| formula | case | method | remark | result |
|---|---|---|---|---|
| the gas-phase reaction BiMe2(hmds) → BiMe2 + hmds | hmds: bis(trimethylsilyl)amido | ωB97M-V//PBE0-D3(BJ) | not checked against measurements | ΔH_diss(298 K) of the bond 251.7 kJ mol⁻¹; reaction Gibbs energy, ΔrG, at T = 298 K and p = 1 bar 187 kJ mol⁻¹; reaction Gibbs energy, ΔrG, at T = 500 K and p = 1 bar 143 kJ mol⁻¹; reaction Gibbs energy, ΔrG, at T = 700 K and p = 1 bar 100 kJ mol⁻¹ |
| gas-phase reaction WF5(OH) → WF4(OH) + F | - | CCSD(T)//PBE0-D3(BJ) | - | ΔH_diss(298 K) of the bond 463.0 kJ mol⁻¹ |
| gas-phase reaction MnI3 → MnI2 + I | - | ωB97M(2)//PBE0-D3(BJ) | - | ΔH_diss(298 K) of the bond 72.9 kJ mol⁻¹ |
| the gas-phase reaction HfCl3(acac) → HfCl2(acac) + Cl | acac: acetylacetonato | PBE0-D3(BJ) | not checked against measurements | ΔH_diss(298 K) of the bond 410.9 kJ mol⁻¹; entropy of reaction, ΔS_rxn (T = 298 K, P = 1 bar) 122 J/(mol K) |